Calculated properties

## cubic O8SnSr6 in Fm-3m, Sb-on-Sn substitution (SbSn), at the allowed chemical potentials that minimize its formation energy
r2SCAN with HSE06 band edges results
remark: further charges may be stable
E_form at the VBM (q = +1): -3.21 eV
E_form at the VBM (q = -1): 4.30 eV

## rhombohedral O12TeY6 in R-3, Mg-on-Y substitution (MgY), at the allowed chemical potentials that minimize its formation energy
r2SCAN with HSE06 band edges results
E_form at the VBM (q = +1): 0.89 eV
E_form at the VBM (q = 0): 1.87 eV
E_form at the VBM (q = -1): 3.27 eV

## rhombohedral AsSiTe3 in R-3, Te vacancy (VTe), at the allowed chemical potentials that minimize its formation energy
r2SCAN+rVV10 with HSE06 band edges results
E_form at the VBM (q = -4): 2.67 eV

## monoclinic Bi10Mo3O24 in C2, Bi vacancy (VBi), 4c site at fractional coordinates (0.24, 0.48, 0.81), growth optimized for forming this defect
r2SCAN with HSE06 band edges results
remark: further charges may be stable
E_form at the VBM (q = +1): 1.35 eV
E_form at the VBM (q = 0): 3.01 eV
E_form at the VBM (q = -1): 4.77 eV
E_form at the VBM (q = -3): 7.76 eV

## triclinic Lu4O12Zr3 in P1, O vacancy (VO), 1a (0.57, 0.12, 0.46), allowed μi giving the lowest defect ΔHf
r2SCAN with HSE06 band edges results
remark: further charges may be stable
E_form at the VBM (q = +2): -6.93 eV
E_form at the VBM (q = +1): -3.16 eV
E_form at the VBM (q = 0): 1.04 eV
E_form at the VBM (q = -1): 6.03 eV
E_form at the VBM (q = -2): 11.27 eV

## monoclinic rhodium diantimonide (RhSb2) in P2_1/c, interstitial H atom (H_i), at the allowed chemical potentials that minimize its formation energy
r2SCAN with HSE06 band edges results
E_form at the VBM (q = +1): 1.28 eV
E_form at the VBM (q = 0): 1.39 eV

## orthorhombic CdCu2GeS2Se2 in Fmm2, In-on-Cd substitution (InCd), at the allowed chemical potentials that minimize its formation energy
r2SCAN with HSE06 band edges results
E_form at the VBM (q = +1): -0.28 eV
E_form at the VBM (q = 0): 0.92 eV
E_form at the VBM (q = -1): 2.73 eV

## YF3 in P63/m, La on Y's site, in the growth that favours it most
r2SCAN with HSE06 band edges results
E_form at the VBM (q = 0): 0.45 eV
E_form at the VBM (q = -1): 10.28 eV

## orthorhombic calcium tin oxide, Er-on-Ca substitution (ErCa), at the allowed chemical potentials that minimize its formation energy
r2SCAN with HSE06 band edges results
remark: further charges may be stable
E_form at the VBM (q = +1): -3.19 eV
E_form at the VBM (q = 0): 0.98 eV

## monoclinic indium(II) selenide, O-on-Se substitution (OSe), at the allowed chemical potentials that minimize its formation energy
r2SCAN+rVV10 with HSE06 band edges results
E_form at the VBM (q = +2): 1.78 eV
E_form at the VBM (q = 0): 0.81 eV
E_form at the VBM (q = -2): 4.09 eV

## cubic Mg4N12P6S in I-43m, S interstitial (S_i), at the allowed chemical potentials that minimize its formation energy
r2SCAN with HSE06 band edges results
E_form at the VBM (q = +4): 2.11 eV
E_form at the VBM (q = +3): 1.45 eV
E_form at the VBM (q = +2): 1.51 eV
E_form at the VBM (q = +1): 1.33 eV
E_form at the VBM (q = 0): 2.38 eV
E_form at the VBM (q = -1): 6.80 eV

## monoclinic strontium metavanadate (SrV2O6) in C2/m, Sr vacancy (Vac_Sr), at the allowed chemical potentials that minimize its formation energy
r2SCAN with HSE06 band edges results
remark: The perfect crystal gains by a distortion that a defect or a carrier set off in another calculation, so it is probably unstable at 0 K, and these numbers are for the undistorted form
E_form at the VBM (q = +4): -2.52 eV
E_form at the VBM (q = +3): -2.02 eV
E_form at the VBM (q = +2): -0.64 eV
E_form at the VBM (q = +1): 1.16 eV
E_form at the VBM (q = 0): 2.62 eV
E_form at the VBM (q = -2): 5.42 eV